With HSE06, we obtain for MoAl31Bi16P16 in C2 a calculated bandgap of 0.9 eV.
Calculations on CoIn8 in P-62m with r2SCAN yield a mean atomic volume of 23 Å³ per atom.
Calculations on a (01-12) slab of Ir3NiPr2 in R-3m (spin polarization neglected) with r2SCAN yield a surface energy σ of 1.7 J m-2.
Calculations on dolomite-type barium titanium borate in R-3 with r2SCAN yield a r2SCAN electronic dielectric constant of 3.77.